Simulation summary

DFT-r2SCAN gives Mn2TaGa (Fm-3m) a highest magnetic moment on any atom of 3.15 Bohr magnetons, a magnetization of 1.01 T, a magnitude of the spin polarization at the Fermi level of 5 % and an energy of the lowest non-ferromagnetic order relative to the ferromagnetic state of 94 meV per magnetic atom.

DFT-r2SCAN predicts that Mn10AlSi9N20 (P1) has a highest magnetic moment on any atom of 3.78 Bohr magnetons, a magnetization of 0.01 T, a magnitude of the spin polarization at the Fermi level of 5 % and an energy of the lowest non-ferromagnetic order relative to the ferromagnetic state of -328 meV per magnetic atom.

DFT-r2SCAN gives CoMnP (Pnma) a highest magnetic moment on any atom of 3.14 Bohr magnetons, a magnitude of the spin polarization at the Fermi level of 48 % and an energy of the lowest non-ferromagnetic order relative to the ferromagnetic state of 50 meV per magnetic atom.

DFT-r2SCAN predicts that Ir2Mn (Cmcm) has a highest magnetic moment on any atom of 3.35 Bohr magnetons, a magnetization of 0.00 T, a magnitude of the spin polarization at the Fermi level of 0.00 % and an energy of the lowest non-ferromagnetic order relative to the ferromagnetic state of -144 meV per magnetic atom.